compound; symmetry; system; theory; remark; surface energy [J/m2]
Mo₆Ag; Fmmm, no. 69; (010) surface, 4.4 Å thick film; r²SCAN; -; 2.40
ScIn₃S₆; P2₁/m, no. 11; (010) surface, 3.8 Å thick film; DFT-LDA; doubtful: it includes the strain energy of another functional's geometry; 0.41